Formula	System	Theory	Remark	Result
zincblende Ge$_{0.5}$Si$_{0.5}$	substitutional Bi on the Si site, with the pure elements as reservoirs	r2SCAN with HSE06 band edges	not checked against measurements	formation energy with the Fermi level at midgap 1.32 eV; ground-state defect charge for E$_{F}$ − E$_{V}$ = E$_{g}$/2 1 e
wurtzite AlN	substitutional Ru on the Al site, with the pure elements as reservoirs	HSE06	a hybrid suits this metal reservoir poorly; not checked against measurements	formation energy with the Fermi level at midgap 6.34 eV; ground-state defect charge for E$_{F}$ − E$_{V}$ = E$_{g}$/2 0.00 e; energy of formation for net charge +2 with the electron chemical potential at the VBM 2.73 eV; energy of formation for net charge +1 with the electron chemical potential at the VBM 3.56 eV; energy of formation for net charge 0 with the electron chemical potential at the VBM 6.34 eV; energy of formation for net charge -1 with the electron chemical potential at the VBM 9.78 eV